First-principles data

PtPd2CoSi4 [Pm, monoclinic] by MS2 → DOS within ~0.2 eV of EF 0.232 states/eV per atom
zinc-blende ZnSe, +3% (001) biaxial strain by DFT (PBE) → strain energy 8.899 meV/atom, avg. in-plane stress (+ = tension) 1.859 GPa
InGaAl2S5O [P1, triclinic], +1.5% (001) biaxial strain by DFT (PBEsol) → volume 19.1 A^3/atom
NbSSe [P63mc, hexagonal] by PBE+D3(BJ) → stiffness matrix element C33 65.56 GPa, stiffness matrix element C44 5.38 GPa, polycrystalline Poisson's ratio ν (Hill average) 0.312
Lu3InN4 [I4/mmm] by optB86b-vdW → electron effective mass 0.23 mₑ
HfV [P-6m2, hexagonal] by DFT (PBEsol) → E_form 0.39 eV atom⁻¹
InTaCl8 [P2, monoclinic] by revPBE (remark: doubtful) → directionally averaged hole effective mass (harmonic mean) 3.845 mₑ
Ge5Si9 [R3m, rhombohedral], +1% (10-10) biaxial strain by RPBE → theoretical direct band gap 0.911 eV
MgPbSn2O6 [R3, rhombohedral] by DFT-LDA → volume 12.5 A^3/atom
Sr3NBi [Pm-3m, cubic] by DFT (PBEsol) → K0 48 GPa
Fe2Co4InSi [R-3m, rhombohedral] by DFT (PBE) (remark: doubtful) → DOS within ~0.2 eV of EF 0.510 states/eV per atom, spin polarization near the Fermi level -22.98 %
Ga2AlP3 [Cmc21], +0.8% biaxial strain in the (100) plane by DFT (PBEsol) → lattice parameter a 3.825 Å, b-axis length 20.11 Å, unit-cell parameter c 6.376 Å, crystal density 3.512 g/cm^3, average distance from each atom to its closest neighbor 2.362 Å, shortest Ga–neighbor distance in the first coordination shell 2.359 Å